DFT results

We ran LDA on rocksalt MgO with 1 Mg replaced by Be in a supercell of 16 formula units ((001) film clamped to the lattice of TiN, space group Cm, pseudocubic axes a ≤ b) (remark: not checked against measurements; includes local shifts around the defects) and found that its mean Mg polar displacement along the a axis is 0.018 Å, its avg. Mg polar shift ∥ b is 0.018 Å, its mean Mg polar displacement along the c axis is 0.015 Å and its ionic polarisation using formal charges is 10.9 μC cm⁻². We ran r2SCAN+rVV10 on a (001) superlattice of rock-salt MgO and BeO (5 and 1 cation planes in turn, stress-free, space group P21, pseudocubic axes a ≤ b) (remark: not checked against measurements; functionals give different space groups) and found that its mean Mg polar displacement along the a axis is 0.000 Å, its avg. Mg polar shift ∥ b is 0.048 Å, its mean Mg polar displacement along the c axis is 0.000 Å and its ionic polarisation using formal charges is 18.2 μC cm⁻². We ran r2SCAN+rVV10 on a (110) superlattice of rock-salt MgO and BeO (4 and 2 cation planes in turn, stress-free, space group P21, pseudocubic axes a ≤ b) (remark: not checked against measurements) and found that its mean Mg polar displacement along the a axis is 0.000 Å, its avg. Mg polar shift ∥ b is 0.000 Å, its mean Mg polar displacement along the c axis is 0.164 Å and its ionic polarisation using formal charges is 47.8 μC cm⁻². We ran PBEsol on rocksalt MgO with 4 Mg replaced by Be in a supercell of 16 formula units (one quasi-random cell, (111) film clamped to the lattice of VN, space group P1, pseudocubic axes a ≤ b ≤ c) (remark: not checked against measurements; for one orientation of the dopants; includes local shifts around the defects) and found that its mean Mg polar displacement along the a axis is 0.028 Å, its avg. Mg polar shift ∥ b is 0.040 Å, its mean Mg polar displacement along the c axis is 0.015 Å and its ionic polarisation using formal charges is 35.4 μC cm⁻². When rocksalt MgO with 8 Mg replaced by Sr in a supercell of 16 formula units (one quasi-random cell, stress-free, space group P1, pseudocubic axes a ≤ b ≤ c) is calculated with PBEsol (remark: not checked against measurements; includes local shifts around the defects), the mean Mg polar displacement along the a axis is 0.082 Å, the avg. Mg polar shift ∥ b is 0.037 Å, the mean Mg polar displacement along the c axis is 0.108 Å and the ionic polarisation using formal charges is 7.1 μC cm⁻². We ran LDA on rocksalt MgO with 2 Mg replaced by Be in a supercell of 16 formula units (lowest arrangement found, stress-free, space group Cc, pseudocubic axes a ≤ b ≤ c) (remark: not checked against measurements; includes local shifts around the defects) and found that its mean Mg polar displacement along the a axis is 0.031 Å, its avg. Mg polar shift ∥ b is 0.000 Å, its mean Mg polar displacement along the c axis is 0.038 Å and its ionic polarisation using formal charges is 19.0 μC cm⁻². When rocksalt MgO with 4 Mg replaced by Be in a supercell of 16 formula units (one quasi-random cell, (111) film at +2% biaxial strain, space group P1, pseudocubic axes a ≤ b ≤ c) is calculated with r2SCAN+rVV10 (remark: not checked against measurements; for one orientation of the dopants; includes local shifts around the defects), the mean Mg polar displacement along the a axis is 0.049 Å, the avg. Mg polar shift ∥ b is 0.056 Å, the mean Mg polar displacement along the c axis is 0.076 Å and the ionic polarisation using formal charges is 54.1 μC cm⁻². When rocksalt MgO with 6 Mg replaced by Be in a supercell of 16 formula units (lowest arrangement found, stress-free, space group P1, pseudocubic axes a ≤ b ≤ c) is calculated with LDA (remark: not checked against measurements; the rock-salt cell is probably only metastable; the rock-salt cell is far from its ideal form; includes local shifts around the defects), the mean Mg polar displacement along the a axis is 0.218 Å, the avg. Mg polar shift ∥ b is 0.215 Å, the mean Mg polar displacement along the c axis is 0.085 Å and the ionic polarisation using formal charges is 16.7 μC cm⁻². When rocksalt MgO with 2 Mg replaced by Be in a supercell of 16 formula units (one quasi-random cell, (001) film clamped to the lattice of TiN, space group P1, pseudocubic axes a ≤ b) is calculated with r2SCAN+rVV10 (remark: not checked against measurements; includes local shifts around the defects), the mean Mg polar displacement along the a axis is 0.030 Å, the avg. Mg polar shift ∥ b is 0.016 Å, the mean Mg polar displacement along the c axis is 0.023 Å and the ionic polarisation using formal charges is 20.1 μC cm⁻². When rocksalt MgO with 1 Mg replaced by Be in a supercell of 16 formula units ((001) film at +1% biaxial strain, space group Cm, pseudocubic axes a ≤ b) is calculated with r2SCAN+rVV10 (remark: not checked against measurements; includes local shifts around the defects), the mean Mg polar displacement along the a axis is 0.019 Å, the avg. Mg polar shift ∥ b is 0.019 Å, the mean Mg polar displacement along the c axis is 0.016 Å and the ionic polarisation using formal charges is 11.9 μC cm⁻². When a (110)-stacked superlattice of MgO and BeO, both in the sodium chloride structure (2 and 2 cation planes in turn, stress-free, space group P1, pseudocubic axes a ≤ b) is calculated with r2SCAN+rVV10 (remark: not checked against measurements; the rock-salt cell is probably only metastable), the mean Mg polar displacement along the a axis is 0.003 Å, the avg. Mg polar shift ∥ b is 0.003 Å, the mean Mg polar displacement along the c axis is 0.116 Å and the ionic polarisation using formal charges is 91.1 μC cm⁻². When a (110)-stacked superlattice of MgO and BeO, both in the sodium chloride structure (3 and 1 cation planes in turn, stress-free, space group Pm, pseudocubic axes a ≤ b) is calculated with LDA (remark: not checked against measurements), the mean Mg polar displacement along the a axis is 0.029 Å, the avg. Mg polar shift ∥ b is 0.029 Å, the mean Mg polar displacement along the c axis is 0.113 Å and the ionic polarisation using formal charges is 53.3 μC cm⁻².